DFT results

| compound | space group | case | theory | remark | result |
|---|---|---|---|---|---|
| an isolated pair of neutral Ne and Kr atoms | - | lowest electronic state found, classical scattering by the repulsive part of the potential, Ne striking Kr at rest, by laboratory energy | scalar-relativistic r2SCAN | this method missed its lab check on noble gases' repulsion below 80 eV | nuclear stopping cross section (at 124 eV) 119 eV Å²; nuclear stopping cross section (at 372 eV) 203 eV Å²; nuclear stopping cross section (at 1241 eV) 331 eV Å²; nuclear stopping cross section (at 3722 eV) 445 eV Å² |
| single Ru adatom at a B step (with a triangular microfacet) of Ru(0001), with Ti in every third edge site | - | - | DFT (PBEsol) | the same calculation in r2SCAN+rVV10 missed its lab check on metal adatoms; functionals disagree on its spin; the added element's arrangement is assumed; one such structure, met by chance | adsorption energy from the free atom, once it has entered or rearranged the surface -7.334 eV |
| the reaction NH2NH* → NH2N* + H* on Ir(111) | - | - | harmonic transition-state theory on optB88-vdW//rev-vdW-DF2 | the same calculation in rev-vdW-DF2 missed its lab check on barriers | log10 of the forward rate constant in s⁻¹ (200 °C) 1.5; log10 of the forward rate constant in s⁻¹ (300 °C) 3.6; log10 of the forward rate constant in s⁻¹ (400 °C) 5.1; log10 of the backward rate constant in s⁻¹ (300 °C, per site at unit coverages) 2.7 |
| Hf0.5Zr0.5O2 + 6.25 at.% Al (cation basis), orthorhombic Pbca, antipolar, with 1.56% of O sites empty to balance the dopant charge | - | epitaxially strained to the (001) plane of the polar phase at -1% biaxial strain, in its own lowest-energy orientation, single Hf15Zr15Al2O63 SQS | r2SCAN+rVV10 | not checked against measurements | energy relative to the polar Pca21 film -7.3 meV per formula unit |
| H3O⁺-assisted cleavage of the Si–N bond by HF in water for the Si(OH)3-N(CH3)2 cluster model of SiCN | - | reactants plus 3 explicit H2O, preformed etchant complex conc. 1 M, associative mechanism | ωB97M-V/C-PCM//B3LYP-D4 | this method missed its lab check; the change with temperature is unreliable; ωB97M-V's Si-N barriers are far below those from measured etch rates | log10 of the Eyring rate per bond in s⁻¹ (80 °C, 1 mol/L of preassociated etchant) 7.2 |
| one extra Mo atom in organosilicate glass (SiCOH) with a 1:1 methyl:Si ratio | - | total charge +1, EF halfway between the band edges, sample mean over cells with the metal at each cell's lowest-energy site | DD-PBE0 on r2SCAN geometries | not checked against measurements; the glass is a bond-switching model | solution energy (against a free Mo atom) -1.09 eV |
| NH3 attack on a SiF3-OSiH3 cluster representing SiO2 with Si–O bond rupture in aqueous medium | - | microsolvated by 3 extra waters, 1 mol/L etchant, associative route | DLPNO-CCSD(T)/CBS//B3LYP-D4 plus ωB97M-V/SMD solvation | this method missed its lab check | Gibbs energy barrier at 25 °C (largest rise from the reactants or any minimum reached first, even off the path) 74.8 kJ/mol; log10 of the Eyring rate per bond in s⁻¹ (25 °C, 1 mol/L of etchant) -0.3 |
| the gas-phase ligand exchange ScBr3 + SiH3N(CH3)2 → Sc(N(CH3)2)Br2 + SiH3Br | - | - | ωB97X-D3(BJ) | - | Sc-Br distance (reacting bond in the first reactant) 2.41 Å; Sc-Br Mayer bond order (reacting bond in the first reactant) 1.12; Hirshfeld charge on the Sc in the first reactant 0.59 e; Si-N distance (reacting bond in the second reactant) 1.72 Å; Si-N Mayer bond order (reacting bond in the second reactant) 1.11; Hirshfeld charge on the Si in the second reactant 0.34 e |
| glassy HfSiO4 | - | one N2 molecule, passing through a ring of 2 Hf, 6 Si and 8 O at one periodic cell's bottleneck, centred 1.5 Å from the nearest atom of the undisturbed structure, closest contact 2.46 Å between N of the gas and O of the glass | r2SCAN+rVV10 | not checked against measurements; a learned potential made the glass; bonds of the glass change | barrier to permeation (highest point of the easiest path through the glass, relative to the free gas) 1.10 eV; barrier to diffusion (highest point of the easiest path through the glass, relative to the lowest site) 1.47 eV; zero-point correction to the barrier to permeation 0.05 eV |
| gas-phase reaction Pt(C5Me5)2 → Pt(C5Me5) + C5Me5 | - | - | ωB97M-V//PBE0-D3(BJ) | not checked against measurements | bond dissociation enthalpy at 298 K 341.1 kJ/mol; Gibbs energy of reaction at 298 K and 1 bar 267 kJ/mol; Gibbs energy of reaction at 500 K and 1 bar 218 kJ/mol; Gibbs energy of reaction at 700 K and 1 bar 171 kJ/mol |
| hydroxylated m-HfO2(-111) surface (OH coverage: 2.3 nm⁻² terminal, 2.3 nm⁻² bridging) | - | band of the symmetric W-F stretch of F bonded to W (mixed with the bend of OH bonded to two Hf; one mode per cell) at the reacting site after the step O-H* + WF6 → O-WF5* + HF, supercell cross-section 1.3 nm² | rev-vdW-DF2 | such values missed their lab check in r2SCAN+rVV10; the product may have lower forms | harmonic wavenumber 685 cm-1 |
| single In atom on Se-deficient freestanding monolayer 1T-HfSe2, with a closest pair of Se atoms removed from the top and bottom surfaces | - | at the saddle point for penetration through the sheet | r2SCAN+rVV10 | - | distance from the sheet's mid-plane 0.00 Å; Bader charge of In -0.15 e; shortest In-Hf distance 2.70 Å; deformation energy of the sheet 0.60 eV |
| isolated slab with 3 metal-atom layers built from bulk antipolar Pbca ZrO2 in the (201) orientation | - | hkl relative to a 10.1 Å × 5.3 Å × 5.1 Å cell, unpassivated | r2SCAN+rVV10 | this method missed its lab check; the film left that phase as it relaxed, and what it became depends on the search | change from the bulk in the spacing between cation layers 1 and 2 (counted from the surface, mean of both faces) -8.1 % |
| H2O2 + SiH(OH)2(SiH3) → H2O + SiH(OH)2(OSiH3) (in water) | - | pure water as a continuum only, non-dissociated solutes at 1 mol/L | LC-ωPBE-D3(BJ)/SMD//B3LYP-D4 | checked against only a few measurements | Gibbs energy of reaction at 25 °C -536.9 kJ/mol |
| gas-phase reaction Li(dmae) → Li + dmae | - | dmae: 2-dimethylaminoethoxo | a collision-limit estimate on r2SCAN-D4//PBE0-D3(BJ) | not checked against measurements | log10 of an upper bound on the high-pressure rate constant in s⁻¹ (200 °C) -23.5; log10 of an upper bound on the high-pressure rate constant in s⁻¹ (300 °C) -16.5; log10 of an upper bound on the high-pressure rate constant in s⁻¹ (400 °C) -11.5 |
| protonolysis reaction SiH2I2(g) + HCOOH(g) → SiH2IOCHO(g) + HI(g) | - | - | transition-state theory with Eckart tunneling on ωB97M-V//ωB97X-D3(BJ) | this method missed its lab check on rates | log10 of the reaction probability per collision (100 °C, high-pressure limit) -14.7; log10 of the reaction probability per collision (200 °C, high-pressure limit) -12.7; log10 of the reaction probability per collision (300 °C, high-pressure limit) -11.4; log10 of the reaction probability per collision (400 °C, high-pressure limit) -10.5 |
| displacement of 2 H2O from [Cd(H2O)7]²⁺(aq) by HO2⁻(aq) to form [Cd(HO2)(H2O)5]⁺(aq) | - | ligand, in any protonation state: peroxide | ωB97M-V/SMD//B3LYP-D4 with no outer waters | this method missed its lab check; the method's mean absolute error on like measurements is 8.1 log units; a structure keeps a stray imaginary mode | log10 of the binding constant at 25 °C 9.7; standard Gibbs energy of reaction at 25 °C -55.4 kJ/mol |
| gas-phase reaction TaF5 + H2 → TaHF4 + HF | - | - | PBE0-D3(BJ) | - | magnitude of the transition state's imaginary frequency 693 cm-1; H-H distance in the transition state (breaking bond) 1.087 Å; Ta-F distance in the transition state (breaking bond) 2.165 Å; F-H distance in the transition state (forming bond) 1.108 Å; Ta-H distance in the transition state (forming bond) 1.907 Å |
| gas-phase reaction LaCp3 + NH3 → LaCp2(NH2) + CpH | - | - | transition-state theory on CCSD(T)//PBE0-D3(BJ) | not checked against measurements; the saddle lies below the separated products; the barrier from the reactants' complex may be much higher | log10 of the rate per molecule in s⁻¹ under 100 Pa of the co-reactant (200 °C) -7.1; log10 of the rate per molecule in s⁻¹ under 100 Pa of the co-reactant (300 °C) -5.3; log10 of the rate per molecule in s⁻¹ under 100 Pa of the co-reactant (400 °C) -4.0 |
| amorphous In-Ga-Zn oxide (In:Ga:Zn = 4:1:1) | - | O atom (bonded to 2 In and 1 Ga; 2.80 Å from the defect) at an O vacancy (charge +2; the missing O was bonded to 4 In; nearest metals In at 2.3 Å, In at 2.3 Å, In at 2.5 Å, In at 2.6 Å and Ga at 3.7 Å) | r2SCAN meta-GGA | not checked against measurements; a learned potential made the glass; without the cell's charged background, about 0.2 eV higher per unit of positive charge; with the core hole its sign may differ | initial-state O 1s binding-energy shift (relative to its element's mean in the defect-free film) 0.34 eV; initial-state O 1s binding-energy shift (relative to the same atom without the defect) 0.53 eV |
| amorphous 1:1:2 indium-gallium-zinc oxide | - | O atom (bonded to 2 In and 1 Ga; 2.80 Å from the defect) at interstitial H (charge +1; as a hydroxyl; nearest metals Zn at 2.3 Å, In at 2.5 Å, Zn at 2.6 Å, In at 2.7 Å and Zn at 3.2 Å) | HSE06 on r2SCAN geometries | such values missed their lab check; a learned potential made the glass | quadrupole coupling C_Q of ¹⁷O 5.85 MHz |
| gaseous SbH3⁺ | - | doublet, cation of: antimony trihydride | ωB97X-D3(BJ) | - | harmonic wavenumber (mode 1 of 6 in ascending order) 687 cm-1; harmonic wavenumber (mode 2 of 6 in ascending order) 777 cm-1; harmonic wavenumber (mode 3 of 6 in ascending order) 777 cm-1; harmonic wavenumber (mode 4 of 6 in ascending order) 2103 cm-1; harmonic wavenumber (mode 5 of 6 in ascending order) 2151 cm-1; harmonic wavenumber (mode 6 of 6 in ascending order) 2151 cm-1 |
| AlTiN2 | I4_1/amd | silver diffusing by the vacancy mechanism, alloy with ordered site occupancy, diffusing atom at a N lattice site, forming a pair with a missing N atom | RPBE on r2SCAN geometries | the same calculation in r2SCAN missed its lab check; diffusion in real samples may be far faster | activation energy of diffusion with equilibrium vacancies (against N2) 5.31 eV |
| zirconium nitride | Fm-3m | ruthenium diffusing by the vacancy mechanism, substituting for Zr, as a complex with a vacant Zr site | RPBE on r2SCAN geometries | not checked against measurements; a lower path may be missing; activation energies built on it missed their lab check | migration barrier (in all three dimensions) 2.38 eV; top of the highest hop in which the guest moves (above the lowest guest-vacancy pair) 2.38 eV |
| ZnPd5P | P4/mmm | orientation-averaged, single crystal, diffuse surface scattering (p = 0) | RPBE + a Boltzmann size-effect model | not checked against measurements; its bulk resistivity comes from a calculation that missed its lab check | square-wire resistivity at 295 K (5 nm wide) 47.3 μΩ cm; square-wire resistivity at 295 K (10 nm wide) 30.4 μΩ cm; square-wire resistivity at 295 K (20 nm wide) 21.9 μΩ cm; square-wire resistivity at 295 K (50 nm wide) 16.9 μΩ cm |
| β-silicon nitride | P6_3/m | substitutional platinum impurity at the silicon site, most stable configuration of each charge state | DD-r2SCAN | not checked against measurements | relaxation volume (charge 0) 5.7 Å³; slope of the formation energy with tensile biaxial strain in the (001) plane (charge 0) -178 meV/%; slope of the formation energy with tensile strain under uniaxial stress along [100] (charge 0, minimum over orientations) -244 meV/%; slope of the formation energy with tensile strain under uniaxial stress along [100] (charge 0, maximum over orientations) 60 meV/% |
| gas-phase reaction AsF3 + NH3 → AsF2(NH2) + HF | - | - | ωB97M(2)//PBE0-D3(BJ) | not checked against measurements | reaction enthalpy at 298 K 44.4 kJ/mol |
| single Cr atom on suspended h-BN monolayer containing one Stone-Wales (5-7-7-5) defect | - | as-landed position, atom supplied from below | r2SCAN+rVV10 | this method missed its lab check; the atom heals the defect | height above the sheet's mid-plane -2.55 Å |
| aqueous conversion of [Fe(C6H4N3)(H2O)5]⁺ (octahedral, quintet, ligand bound by 1 ring N) to [Fe(C6H5N3)(OH)(H2O)4]⁺ (octahedral, quintet, ligand bound by 1 ring N, protonated at ring N) | - | balanced by liquid water; ligand, in any protonation state: benzotriazole | ωB97M-V/SMD//B3LYP-D4 with no outer waters | not checked against measurements | standard Gibbs energy change at 25 °C 16.2 kJ/mol |
| gas-phase dissociative ionization e⁻ + RuMe(CO) → RuMe + CO⁺ + 2 e⁻ | - | - | CCSD(T)//ωB97X-D3(BJ) | not checked against measurements; some of this molecule's thresholds have a large triples correction | thermochemical threshold energy at 0 K 16.07 eV |
| reaction Mo(CH2CHCH2)Cp(CO)2* → Mo(CH2CHCH)Cp(CO)2* + H* on Mo(110) precovered with 1.7 (Cp) per nm² | - | cell cross-section 1.75 nm^2 | harmonic transition-state theory on optB88-vdW//rev-vdW-DF2 | the same calculation in rev-vdW-DF2 missed its lab check on clean surfaces' barriers; no saddle, as the path falls straight to the products; may be too fast, as any rise to the separated fragments isn't counted | log10 of the reaction probability per collision from the gas (300 °C, if the layer doesn't block it) 0.0 |
| OH-covered a-InGaZnO4 with 6.9 OH nm⁻² | - | reaction O-H* + HfCl4 → O-HfCl3* + HCl (first ligand exchange), periodic surface cell, 1.16 nm² | rev-vdW-DF2//r2SCAN+rVV10 | not checked against measurements; one patch of a glass that a learned potential made | reaction energy (from the separated reactants to the separated products) -1.12 eV; reaction energy (from the separated reactants to the adsorbed products, before desorption) -1.53 eV; desorption energy of the gaseous product 0.42 eV |